Computed values

The point defect W_Si in zinc-blende silicon carbide (charge +2, no free-carrier scattering, 1e20 defects/cm³) was studied in HSE06 (partly with r²SCAN force constants) + T-matrix and Boltzmann transport (remark: the same calculation in r2SCAN missed its lab check on dopants that give free carriers; the defect's scattering is probably a little low; from a small supercell, whose images affect the defect strongly), where its decrease in the lattice contribution to the thermal conductivity at 300 K equals 71 % and its excess thermal resistivity at 300 K equals 4.5 m K/kW.